compound & space group & system & method & remark & result & measured \\
\hline
NiO & I4/mmm & spins parallel & rev-vdW-DF2 & - & cell length a 2.935 angstrom; lattice parameter c 4.152 angstrom; theoretical density 6.937 g/cm3; ⟨d$_{NN}$⟩ 2.075 angstrom & NiO (Fm-3m): density = 6.67 g/cm³ (slightly nickel-deficient) \\
Co$_2$Pd$_2$Cu & I4mm & - & PET-OMat-S (machine-learned potential) & - & elastic stiffness c44 95.12 GPa; polycrystalline Poisson's ratio ν (Hill average) 0.329; longitudinal sound speed in the polycrystalline material 4.995 km s⁻¹; polycrystalline transverse sound velocity 2.521 km s⁻¹; Debye characteristic temperature from elastic data 358.8 K & - \\
Cd$_6$TiO$_8$ & Fm-3m & - & SevenNet-0 (machine-learned potential) & - & lowest zone-center optical phonon frequency (negative if imaginary) 53.11 1/cm & - \\
Ag$_2$HgBr$_2$I$_2$ & P1 & - & r2SCAN+SOC & - & CBM effective mass 0.28 m_e & - \\
10H-ZnS & P63mc & +0.75% shear strain between [11-20] and [1-100] & Stillinger-Weber (force field) & - & E$_{strained}$ − E$_{unstrained}$ 0.077 meV/atom; shear stress 0.151 GPa & - \\
Ti3Fe2Pd & P4/mmm & +2% biaxial strain in the (001) plane & EAM (force field) & - & volume per atom 15.0 Å³ per atom & - \\
InScZnO$_4$ & R3m & -2% biaxial strain in the (0001) plane & r²SCAN & - & calculated energy band gap 2.32 eV & - \\
La$_2$BiTe & Cmme & +1.5% biaxial strain in the (001) plane & r2SCAN+SOC & - & calculated energy band gap 0.00 eV & - \\
Al$_{6}$NiIrCu$_{4}$ & No. 99 & - & SevenNet-l3i5 (machine-learned potential) & - & ΔH$_f$ -0.43 eV atom⁻¹ & - \\
Rb$_2$CuCl$_3$ & I4/mmm & - & MACE-MPA-0 (machine-learned potential) & - & volume per atom 31.9 Å³ per atom & - \\
Ga$_6$P$_2$AsSb$_3$ & P3m1 & -1% biaxial strain in the (0001) plane & GGA-PBEsol & - & volume per atom 24.3 Å³ per atom & - \\
CoCu$_5$ & P2/m & - & HSE & - & average DOS within approximately ±0.2 eV of the Fermi level 0.248 states/eV per atom; spin polarisation in the vicinity of the Fermi level -17.40 %; largest atomic spin magnetic moment 2.260 μB & - \\
Au2Se & Pn-3m & - & PET-OMAD-S (machine-learned potential) & - & longitudinal sound speed in the polycrystalline material 2.904 km s⁻¹; polycrystalline transverse sound velocity 0.876 km s⁻¹; Debye characteristic temperature from elastic data 98.22 K & - \\
NbPt & P2/m & - & GGA-PBEsol & - & average DOS within approximately ±0.2 eV of the Fermi level 0.561 states/eV per atom & - \\
Zr2AuNiCu2In2 & P-4m2 & - & AM05 & doubtful: it includes the strain energy of another functional's geometry & ΔH$_f$ -0.38 eV atom⁻¹ & - \\
PdPt$_3$Ge$_8$ & Pm-3m & - & r²SCAN & - & ΔH$_f$ -0.24 eV atom⁻¹ & - \\
Hf$_2$MnFeIr$_2$Al$_2$ & P-4m2 & - & GGA-PBEsol & - & volume per atom 14.4 Å³ per atom & - \\
H$_4$GeNBr$_3$ & R3 & - & HSE06+D3 & - & volume per atom 20.8 Å³ per atom & - \\
InAl5SbAs5 & Pmm2 & - & LDA & doubtful: it includes the strain energy of another functional's geometry & ΔH$_f$ -0.35 eV atom⁻¹ & - \\
Ag$_2$TeCl$_6$ & R-3 & +1% biaxial strain in the (11-20) plane & rev-vdW-DF2 & - & volume per atom 25.6 Å³ per atom & - \\
LuTa$_3$O$_9$ & Pnma & - & GGA-PBEsol & - & volume per atom 11.4 Å³ per atom & - \\
ScNiAl$_2$ & Cmcm & - & PET-OMAD-S (machine-learned potential) & - & volume per atom 15.6 Å³ per atom & - \\
L12 Ni$_3$Al & - & - & MACE-MPA-0 (machine-learned potential) & - & ΔH$_f$ -0.43 eV atom⁻¹ & formation enthalpy = -150.8 kJ/mol (α') \\
LiTaO$_3$ & R-3c & - & G0W0+BSE & - & real part of the complex refractive index at 589 nm with excitonic effects 2.395 & LiTaO3 (R3c): refractive index = 2.175 (single crystal, at 589 nm) \\
WMn2AlB4 & Pmmm & on the lattice of CrMn2AlB4 & rSCAN & - & total magnetic moment per atom 0.36 μB per atom & - \\
Ni2Co5Cu & Cmmm & on the lattice of Pt2Co5Cu & PBEsol+DMFT & - & largest screened d-shell local moment in the paramagnetic phase 1.278 μB; maximum instantaneous local moment of a d shell 1.763 μB; quasiparticle mass enhancement 3.399 & - \\
alpha-AgSbS$_2$ & C2/c & started as C2 & PBE0 & - & calculated min. direct gap 2.986 eV & band gap = 1.7 eV (miargyrite) \\
Mg$_3$HfTi$_2$Ag$_6$ & Cmmm & +2% uniaxial strain along [100] & AM05 & - & average DOS within approximately ±0.4 eV of the Fermi level 0.768 states/eV per atom; spin polarisation in the vicinity of the Fermi level 4.43 %; largest atomic spin magnetic moment 0.830 μB & - \\
HgAsP & I2$_1$2$_1$2$_1$ & - & mBEEF & - & ΔH$_f$ 0.05 eV atom⁻¹ & - \\
PtFeGe2O6 & Cmmm & - & PBE+U & - & largest atomic spin magnetic moment 3.760 μB & - \\
Zr$_3$AlN & Cmcm & +1.6% biaxial strain in the (010) plane & HSEsol & - & calculated energy band gap 0.00 eV & - \\
Co$_2$AgCu$_2$ & I4mm & - & PBEsol+DMFT & - & calculated energy band gap 0.00 eV & - \\